First-principles data

compound	symmetry	case	functional	remark	result	measured
cubic cobalt monosilicide (CoSi)	P2$_{1}$3, no. 198	(201)-oriented surface, outer planes as cut: Co/Co/Si/Si at depths of 0.0/0.2/0.3/0.6 Å	RPBE//rev-vdW-DF2	not checked against measurements	surface energy 2.32 J/m2	-
unsupported (110) nanosheet comprising 8 cationic layers of orthorhombic Pca21-ZrO$_{2}$	-	polar axis c, at -1.5% biaxial strain, bare	one-shot HSE06 on r2SCAN+rVV10 orbitals and geometries	not checked against measurements	surface energy (mean of both faces, relative to the equally strained crystal) 1.60 J/m2; energy relative to the bulk monoclinic (P21/c) phase without strain 531.8 meV per cation; energy of the equally strained crystal that it was cut from relative to the bulk monoclinic (P21/c) phase without strain 81.1 meV per cation	-
Ni2Si	Pnma	(101) surface, outer planes as cut: Si/Si/Ni/Ni at depths of 0.0/0.8/1.1/1.4 Å, axes: 5.0 × 3.7 × 7.0 Å	rev-vdW-DF2	not checked against measurements	surface energy (at mid-range chemical potentials) 2.17 J/m2; surface energy (Si-poor limit) 2.38 J/m2; surface energy (Si-rich limit) 1.96 J/m2	-
Ru	P63/mmc	(2-1-10) surface, unreconstructed, terrace ending in a close pair of planes, vicinal to (10-10), lowest-energy edge termination in PBEsol, whose least coordinated atom is Ru with 7 neighbours	r2SCAN+rVV10 on rescaled PBEsol geometries	not checked against measurements; run without spin, though a magnetic state lies lower	surface energy 4.02 J/m2	-
freestanding rutile-type TiO$_{2}$ (P42/mnm) nanosheet with (001) faces and a thickness of 10 cation layers	-	2×2 cell, with 2 NH3 taken up on each face per 84 Å² cell	one-shot HSE06 on r2SCAN+rVV10 orbitals and geometries	not checked against measurements	surface energy (mean of both faces, relative to the crystal and free NH3 at 0 K) 0.88 J/m2; energy change from the bare film (per NH3 taken up, negative if favorable) -1.136 eV	-
a free-standing (011) film of 8 cation layers cut from monoclinic (P21/c) HfO2	-	with 3 H2O taken up on each face per 37 Å² cell	r2SCAN+rVV10	this method missed its lab check	surface energy (mean of both faces, relative to the crystal and free H2O at 0 K) -0.18 J/m2; energy change from the bare film (per H2O taken up, negative if favorable) -1.680 eV	-
orthorhombic titanium disilicide (TiSi$_{2}$)	Fddd, no. 70	(113)-oriented surface, outer planes as cut: Ti/Si/Si/Si at depths of 0.0/0.2/0.8/1.0 Å, axes: 4.8 × 8.3 × 8.5 Å	r2SCAN+rVV10//rev-vdW-DF2	not checked against measurements	surface energy 2.63 J/m2	-
a free-standing (101) film of 6 cation layers cut from rutile (P42/mnm) GeO2	-	at -2% biaxial strain, bare	r2SCAN on r2SCAN+rVV10 geometries	not checked against measurements	surface energy (mean of both faces, relative to the equally strained crystal) 1.72 J/m2; energy relative to the bulk rutile (P42/mnm) phase without strain 440.3 meV per cation; energy of the equally strained crystal that it was cut from relative to the bulk rutile (P42/mnm) phase without strain 42.4 meV per cation; magnitude of the difference between its faces' vacuum levels 0.00 eV	-
freestanding (100)-oriented film of SnO$_{2}$ in the α-PbO$_{2}$ structure (Pbcn, 4 cation layers thick)	-	indexed on a 4.7 × 5.7 × 5.2 Å cell, bare	PBEsol on r2SCAN+rVV10 geometries	not checked against measurements	surface energy (mean of both faces) 1.72 J/m2; energy relative to the bulk rutile (P42/mnm) phase 846.7 meV per cation; energy of the crystal that it was cut from relative to the bulk rutile (P42/mnm) phase 42.4 meV per cation; magnitude of the difference between its faces' vacuum levels 0.00 eV	-
free-standing (112) slab of tetragonal (P42/nmc) Hf$_{0.5}$Zr$_{0.5}$O$_{2}$ with 8 cation layers	-	indexed on a 3.6 × 3.6 × 5.2 Å cell, Hf and Zr in alternate planes, with 1 H2O taken up on each face per 37 Å² cell	r2SCAN+rVV10	this method missed its lab check; it may have no barrier to the lower form; only metastable	surface energy (mean of both faces, relative to the crystal and free H2O at 0 K) 0.90 J/m2	-
a free-standing (10-10) film of 6 cation layers cut from wurtzite (P63mc) GaN	-	bare	PBEsol on r2SCAN+rVV10 geometries	not checked against measurements	surface energy (mean of both faces) 1.77 J/m2; energy relative to the bulk wurtzite (P63mc) phase 304.4 meV per cation; magnitude of the difference between its faces' vacuum levels 0.00 eV	-
cubic iridium (Ir)	Fm$\bar{3}$m, no. 225	(111)-oriented surface, unreconstructed	RPBE on rescaled PBEsol geometries	not checked against measurements	surface energy 2.07 J/m2	-
tetragonal titanium trialuminide (Al$_{3}$Ti)	I4/mmm, no. 139	(213)-oriented surface, outer planes as cut: Al/Al/Al/Ti at depths of 0.0/0.4/0.7/1.1 Å, axes: 3.8 × 3.8 × 8.6 Å	rev-vdW-DF2	not checked against measurements	surface energy (at mid-range chemical potentials) 1.76 J/m2; surface energy (Al-poor limit) 1.85 J/m2; surface energy (Al-rich limit) 1.68 J/m2	-
freestanding corundum-type Al$_{2}$O$_{3}$ (α phase, R$\bar{3}$c) nanosheet with (11$\bar{2}$0) faces and a thickness of 6 cation layers	-	indexed on a 4.8 × 4.8 × 13.0 Å cell, with 4 H2O taken up on each face per 36 Å² cell	r2SCAN on r2SCAN+rVV10 geometries	the same calculation in r2SCAN+rVV10 missed its lab check	surface energy (mean of both faces, relative to the crystal and free H2O at 0 K) -0.46 J/m2; energy change from the bare film (per H2O taken up, negative if favorable) -1.526 eV	-
free-standing (110) film of 7 cation layers cut from zinc blende (F-43m) AlN	-	indexed on a 4.4 × 4.4 × 4.4 Å cell, bare	HSE06 on r2SCAN+rVV10 geometries	not checked against measurements	surface energy (mean of both faces) 2.46 J/m2; energy relative to the bulk wurtzite (P63mc) phase 640.6 meV per cation; energy of the crystal that it was cut from relative to the bulk wurtzite (P63mc) phase 51.5 meV per cation; magnitude of the difference between its faces' vacuum levels 0.00 eV	-
cubic aluminum (Al)	Fm$\bar{3}$m, no. 225	(132)-oriented surface, unreconstructed, vicinal to (111)	DFT (PBEsol)	not checked against measurements	surface energy 1.16 J/m2	Al (fcc, Fm-3m): mean surface energy = 1.169 J/m² (polycrystal, ultrasonic measurement)